Within EAM (force field), Co6PtNi (space group No. 187) (+1.6% [0001] uniaxial strain, lateral dimensions fixed) is found to have a strain-induced change in total energy of 3.135 meV atom⁻¹ and an axial stress under uniaxial loading (tensile positive) of 5.387 GPa.